monoclinic Ca$_2$ZnSbAs in P2$_1$/m, #11 by r2SCAN+rVV10 => quadrupole coupling size (Sb) 60.2 MHz, highest NQR line (Sb) 15.9 MHz, field gradient Vzz (As) 9.43 ×10²¹ V/m², field gradient's asymmetry (As) 0.71, quadrupole coupling size (As) 70.9 MHz, highest NQR line (As) 38.4 MHz
tetragonal ScHf$_2$Co$_3$ intermetallic in P4/mmm, #123 by r2SCAN meta-GGA => quadrupole coupling size (Hf) 166 MHz, highest NQR line (Hf) 35.6 MHz
orthorhombic strontium lanthanum rhodium oxide SrLaRh$_2$O$_6$ in Pmn2$_1$, #31 by r2SCAN meta-GGA => quadrupole coupling size (La) 53.8 MHz, highest NQR line (La) 11.1 MHz, field gradient Vzz (Rh) 4.70 ×10²¹ V/m², field gradient's asymmetry (Rh) 0.56
tetragonal CaMg$_2$Al$_2$ intermetallic in I4/mmm, #139 by r2SCAN meta-GGA => quadrupole coupling size (Mg) 3.30 MHz, highest NQR line (Mg) 0.990 MHz, field gradient Vzz (Al) -1.85 ×10²¹ V/m², field gradient's asymmetry (Al) 0.00, quadrupole coupling size (Al) 6.56 MHz, highest NQR line (Al) 1.97 MHz